[HSE06] monoclinic HfO₂, substitutional Y impurity at the Hf site complexed with the H interstitial (Y_Hf–Hᵢ), charge -1, spin 1/2, about C1 symmetry, nucleus: Hf with 7 O at 2.07 to 2.25 Å, 3.19 Å from the atom with the most spin (remark: this charge is never the stable one): spin-up minus spin-down electron count in the atom's Voronoi cell = 0.164 electrons, local s-channel spin population (PAW-sphere projection) = 0.001 electrons, Np↑ − Np↓ in the atom's PAW sphere = 0.003 electrons, d-orbital spin population in the atom's PAW sphere = 0.135 electrons
[r2SCAN on HSE06 geometries] diamond cubic Si, substitutional Pt dopant complexed with a substitutional Zn dopant (PtSi–ZnSi), charge -1, spin 1/2, about Cs symmetry, nucleus: Si with 4 Si at 2.35 to 2.36 Å, 5.9 Å from the atom with the most spin, mean of 2 alike (remark: sensitive to the k-mesh): spin-up minus spin-down electron count in the atom's Voronoi cell = 0.028 electrons
[HSE06] c-BN, substitutional Si impurity at the B site complexed with a N vacancy (SiB–VN), charge +1, spin 1/2, about Cs symmetry, nucleus: Si with 3 N at 1.76 to 1.81 Å, part of the defect, 2.27 Å from the atom with the most spin: spin-up minus spin-down electron count in the atom's Voronoi cell = 0.164 electrons, local s-channel spin population (PAW-sphere projection) = -0.006 electrons, Np↑ − Np↓ in the atom's PAW sphere = 0.050 electrons, d-orbital spin population in the atom's PAW sphere = 0.046 electrons
[DD-PBE0 on HSE06 geometries] 4H-SiC, C on the Si site complexed with the C self-interstitial (C_Si–Cᵢ), 4H polytype, charge +1, spin 1/2, on the quasi-cubic site of Si, about Cs symmetry, nucleus: Si with 4 C at 1.86 to 1.89 Å, 2.6 Å from the atom with the most spin, mean of 2 alike: spin-up minus spin-down electron count in the atom's Voronoi cell = 0.028 electrons
[HSE06] wurtzite GaN (No. 186), substitutional Fe impurity at the Ga site complexed with a substitutional S impurity at the N site (FeGa–SN), charge +1, spin 5/2, about C3v symmetry, nucleus: Ga with 4 N at 1.93 to 1.96 Å, 2.92 Å from the atom with the most spin, mean of 3 alike: spin-up minus spin-down electron count in the atom's Voronoi cell = 0.006 electrons, local s-channel spin population (PAW-sphere projection) = 0.002 electrons, Np↑ − Np↓ in the atom's PAW sphere = 0.003 electrons, d-orbital spin population in the atom's PAW sphere = 0.004 electrons
[DD-PBE0 on HSE06 geometries] rutile SnO₂, substitutional Cr impurity at the Sn site (CrSn), charge +2, spin 1, about C2v symmetry, nucleus: Sn with 6 O at 2.05 to 2.16 Å, 3.73 Å from the atom with the most spin, mean of 4 alike: spin-up minus spin-down electron count in the atom's Voronoi cell = 0.002 electrons
[HSE06] HfZrO4 (Pc), W on Hf's site next to a vacancy of O, polar orthorhombic phase, Hf and Zr in alternate (001) planes, charge -1, spin 1/2, on the O site with 1 Hf and 2 Zr at a mean 2.11 Å, about C1 symmetry, nucleus: Zr with 6 O at 2.15 to 2.40 Å and 1 W at 2.81 Å, 2.81 Å from the atom with the most spin (remark: this charge is never the stable one; the ground state is unsure): spin-up minus spin-down electron count in the atom's Voronoi cell = -0.043 electrons, local s-channel spin population (PAW-sphere projection) = -0.006 electrons, Np↑ − Np↓ in the atom's PAW sphere = -0.001 electrons, d-orbital spin population in the atom's PAW sphere = -0.028 electrons
[PBEsol on HSE06 geometries] beta-Ga₂O₃ (No. 12), substitutional Ag impurity at the Ga site (AgGa), charge +1, spin 1/2, on the Ga site with 6 O at a mean 2.00 Å, about C1 symmetry, nucleus: Ag with 6 O at 1.98 to 2.22 Å, part of the defect, 2.15 Å from the atom with the most spin: spin-up minus spin-down electron count in the atom's Voronoi cell = 0.301 electrons
[HSE06] baddeleyite (ZrO₂), substitutional Cl impurity at the O site complexed with a substitutional Si impurity at the Zr site (ClO–SiZr), charge 0, spin 1/2, on the O site with 3 Zr at a mean 2.09 Å, about C1 symmetry, nucleus: Zr with 7 O at 2.07 to 2.27 Å, 3.18 Å from the atom with the most spin (remark: this charge is never the stable one): spin-up minus spin-down electron count in the atom's Voronoi cell = 0.180 electrons, local s-channel spin population (PAW-sphere projection) = 0.013 electrons, Np↑ − Np↓ in the atom's PAW sphere = 0.001 electrons, d-orbital spin population in the atom's PAW sphere = 0.125 electrons, f-electron spin density integrated over the atomic PAW sphere = 0.001 electrons
[HSE06] zinc-blende GaP (F-43m), O on P's site next to S on P's site, charge +1, spin 1/2, about Cs symmetry, nucleus: Ga with 2 P at 2.37 Å and 1 S at 2.46 Å, with the most spin (remark: this charge is never the stable one): spin-up minus spin-down electron count in the atom's Voronoi cell = 0.425 electrons, local s-channel spin population (PAW-sphere projection) = 0.166 electrons, Np↑ − Np↓ in the atom's PAW sphere = 0.191 electrons, d-orbital spin population in the atom's PAW sphere = -0.002 electrons
[PBEsol on HSE06 geometries] rock salt MgO, substitutional Ga impurity at the Mg site complexed with a substitutional N impurity at the O site (GaMg–NO), charge +1, spin 1/2, about C2v symmetry, nucleus: Mg with 5 O at 2.04 to 2.13 Å and 1 N at 2.17 Å, 2.17 Å from the atom with the most spin, mean of 4 alike: spin-up minus spin-down electron count in the atom's Voronoi cell = 0.012 electrons
[r2SCAN on HSE06 geometries] quartz (SiO₂) (No. 154), substitutional S impurity at the O site complexed with an O vacancy (SO–VO), charge +1, spin 1/2, about C1 symmetry, nucleus: S with 2 Si at 2.10 Å, part of the defect, 2.1 Å from the atom with the most spin (remark: this charge is never the stable one): spin-up minus spin-down electron count in the atom's Voronoi cell = 0.103 electrons
[HSE06] alpha-Al2O3 (R-3c), Tc on Al's site, charge -1, spin 1/2, about C3 symmetry, nucleus: Tc with 6 O at 2.07 to 2.10 Å, part of the defect and with the most spin: spin-up minus spin-down electron count in the atom's Voronoi cell = 0.823 electrons, local s-channel spin population (PAW-sphere projection) = 0.003 electrons, Np↑ − Np↓ in the atom's PAW sphere = 0.003 electrons, d-orbital spin population in the atom's PAW sphere = 0.749 electrons, f-electron spin density integrated over the atomic PAW sphere = 0.001 electrons
[r2SCAN on HSE06 geometries] hafnon (HfSiO₄), substitutional P impurity at the Si site complexed with Si on the Hf site (PSi–SiHf), charge 0, spin 1/2, about C1 symmetry, nucleus: Si with 3 O at 1.75 to 1.78 Å, part of the defect and with the most spin: spin-up minus spin-down electron count in the atom's Voronoi cell = 0.614 electrons
[r2SCAN on HSE06 geometries] rutile TiO₂, substitutional Rh impurity at the Ti site (RhTi), charge +2, spin 3/2, about C2 symmetry, nucleus: Ti with 6 O at 1.80 to 2.19 Å, 3.07 Å from the atom with the most spin, mean of 2 alike (remark: the ground state is unsure): spin-up minus spin-down electron count in the atom's Voronoi cell = -0.004 electrons
[HSE06] wurtzite AlN (No. 186), substitutional Be impurity at the Al site complexed with a substitutional Ti impurity at the Al site (BeAl–TiAl), charge -1, spin 1/2, about Cs symmetry, nucleus: Ti with 5 N at 1.91 to 2.74 Å, part of the defect and with the most spin: spin-up minus spin-down electron count in the atom's Voronoi cell = 0.876 electrons, local s-channel spin population (PAW-sphere projection) = 0.006 electrons, Np↑ − Np↓ in the atom's PAW sphere = 0.006 electrons, d-orbital spin population in the atom's PAW sphere = 0.822 electrons
[PBEsol on HSE06 geometries] cubic Y2O3 (Ia-3), Sb on Y's site, charge +1, spin 1/2, on the Y site with 6 O at a mean 2.28 Å, about C3 symmetry, nucleus: Y with 6 O at 2.24 to 2.32 Å, 4.02 Å from the atom with the most spin, mean of 3 alike (remark: this charge is never the stable one): spin-up minus spin-down electron count in the atom's Voronoi cell = 0.005 electrons
[r2SCAN on HSE06 geometries] ZB GaAs, substitutional N impurity at the As site complexed with a substitutional Se impurity at the As site (NAs–SeAs), charge 0, spin 1/2, about Cs symmetry, nucleus: Ga with 1 N at 2.06 Å and 3 As at 2.50 to 2.52 Å, 3.36 Å from the atom with the most spin, mean of 2 alike (remark: this charge is never the stable one; the cell is far too small for this state): spin-up minus spin-down electron count in the atom's Voronoi cell = 0.049 electrons
[r2SCAN on HSE06 geometries] hexagonal La2O3 (P-3m1), Al on La's site next to a vacancy of O, charge -1, spin 1/2, on the O site with 4 La at a mean 2.39 Å, about Cs symmetry, nucleus: La with 6 O at 2.35 to 2.86 Å, 3.83 Å from the atom with the most spin: spin-up minus spin-down electron count in the atom's Voronoi cell = 0.137 electrons
[r2SCAN on HSE06 geometries] cubic diamond (C), substitutional Cr dopant (CrC), charge -1, spin 1/2, about D2d symmetry, nucleus: C with 4 C at 1.53 to 1.55 Å, 3.91 Å from the atom with the most spin, mean of 4 alike: spin-up minus spin-down electron count in the atom's Voronoi cell = 0.002 electrons
[r2SCAN on HSE06 geometries] Si2N2O (Cmc21), Co on Si's site, charge -2, spin 3/2, about C1 symmetry, nucleus: Si with 1 O at 1.64 Å and 3 N at 1.64 to 1.74 Å, 2.98 Å from the atom with the most spin: spin-up minus spin-down electron count in the atom's Voronoi cell = 0.007 electrons